PBE predicts that the (010) surface of AgCu2Sn (space group P21/m) (6.7 Å film) has a D(E) averaged from about 0.2 eV below to about 0.2 eV above E_F of 0.324 states/eV per atom.